ZrPdGe (#62), Sn<sub>Ge</sub>, 1 in 8 | GGA-PBEsol (remark: doubtful: it includes the strain energy of another functional's geometry) | substitution energy 1.12 eV
Li<sub>3</sub>Tl (#225) | BLYP | density of states N(E) averaged over approximately E<sub>F</sub> ± 0.4 eV 0.401 states/eV per atom
Fe<sub>2</sub>PtPdNi<sub>2</sub> (#123), (1 0 1) face, 5.1 Å film | EAM (force field) | surface energy σ 2.04 J m⁻²
MgZn<sub>5</sub>Se<sub>2</sub>Te<sub>4</sub> (#156) | WC | computed largest spacing between adjacent energy levels near the Fermi level 0.853 eV | computed gap between the highest occupied and lowest unoccupied levels 0.853 eV